Calculated properties

| formula | symmetry | functional | result |
|---|---|---|---|
| Y2PtSe | #160 | HSE06 | calculated band gap 0.00 eV |
| ZnIn8 | I4/mmm | r2SCAN | bulk modulus 44 GPa |
| LaMnAl4 | Pmma | r2SCAN | elastic constant (C44) 71.9 GPa; elastic constant (C55) 51.0 GPa; elastic constant (C66) 76.1 GPa |
| Sc(NO3)2(OH)·3H2O | P-1 | HSE06 | calculated band gap 5.60 eV |
| (HPOCl3)(AsF6) | #62 | r²SCAN+rVV10 | electrons per atom (filled shells, F 2p) 5.6; band centre from the valence band top (filled shells, F 2p) -2.21 eV |
| ordered Mg0.5Zn0.5O | #26 | r2SCAN | electrons per atom (filled shells, Zn 3d) 9.9; band centre from the valence band top (filled shells, Zn 3d) -4.07 eV; electrons per atom (filled shells, O 2p) 5.5; band centre from the valence band top (filled shells, O 2p) -2.16 eV |
| NaPtRhO4 | Imma | r2SCAN | mean electron effective mass 1.30 m_e |
| YAgGa | #12 | r2SCAN | states at the Fermi level 0.43 per eV per atom |